r2SCAN+rVV10 gives ordered Cs0.5Rb0.5Cl3 in #10 an electron density of states mass of 5.8 m_e, an effective density of conduction states at 300 K of 3.5e+20 per cm³, a distance to the next conduction band of 0.11 eV, a hole mass of 7.0 m_e, a hole density of states mass of 7.3 m_e and an effective density of valence states at 300 K of 5e+20 per cm³.
r2SCAN shifted to the HSE06 gap predicts that IrIn2O6 in #136 has a theoretical onset above band gap of 0.22 eV, an onset of direct absorption at 10 per μm of 1.46 eV, a direct absorption at 589 nm of 38 per μm and an efficiency of an ideal solar cell 0.5 μm thick by direct absorption of 27.0 %.